Calculated properties

At the DFT (PBE) level, MoTiN2 (space group R-3m, no. 166) (at a pressure of 3 GPa) shows a cell parameter a of 2.998 Å, a c of 15.04 Å, a density of 7.310 g/cm³, an average distance from each atom to its closest neighbor of 2.116 Å, a d_min(Ti–first shell) of 2.095 Å and a longest Ti bond length in the first coordination shell of 2.095 Å.
According to DFT (PBEsol), RhAl3 (space group P-6m2) has a cell parameter a of 2.903 Å, a c of 8.303 Å, a density of 5.037 g/cm³ and an average distance from each atom to its closest neighbor of 2.595 Å.
According to DFT (PBEsol), Sc4N3F3 (space group C2, no. 5) has a cell parameter a of 10.13 Å, a unit-cell edge length b of 5.103 Å, a c of 5.658 Å, a density of 3.655 g/cm³, an average distance from each atom to its closest neighbor of 2.067 Å and a lattice parameter β (conventional cell) of 120.0 °.
According to DFT (LDA), GaBAsSb (space group R3m, no. 160) (at a pressure of 2.5 GPa) has a cell parameter a of 3.242 Å, a c of 24.33 Å, a density of 6.236 g/cm³, an average distance from each atom to its closest neighbor of 2.214 Å, a d_min(As–first shell) of 1.982 Å and a longest As bond length in the first coordination shell of 1.982 Å.
At the DFT (PBEsol) level, 24R-SiC (-1% biaxial strain parallel to (0001)) shows a cell parameter a of 3.050 Å, a c of 60.58 Å, a density of 3.274 g/cm³, an average distance from each atom to its closest neighbor of 1.873 Å, a d_min(C–first shell) of 1.872 Å and a longest C bond length in the first coordination shell of 1.891 Å. Measurements on unstrained SiC (27R, R3m) find a = 3.08, c = 68 Å. Measurements on unstrained SiC (phase not stated) find a density of 3.2 g/cm³ (fiber).
At the DFT (PBEsol) level, NbHfN2 (space group P-6m2, no. 187) shows a cell parameter a of 3.025 Å, a c of 5.502 Å, a density of 11.40 g/cm³, an average distance from each atom to its closest neighbor of 2.211 Å, a d_min(Nb–first shell) of 2.199 Å and a longest Nb bond length in the first coordination shell of 2.199 Å.
At the DFT (LDA) level, TiWHf2O8 (space group Cmmm, no. 65) shows a cell parameter a of 6.638 Å, a unit-cell edge length b of 6.729 Å, a c of 6.131 Å, a density of 8.691 g/cm³ and an average distance from each atom to its closest neighbor of 1.983 Å.
According to DFT (PBE), Cd3B2Sn3C2 (space group P-6m2, no. 187) (+0.8% biaxial strain parallel to (0001)) has a cell parameter a of 3.901 Å, a c of 14.06 Å, a density of 6.623 g/cm³, an average distance from each atom to its closest neighbor of 2.344 Å, a d_min(C–first shell) of 2.252 Å and a longest C bond length in the first coordination shell of 2.495 Å.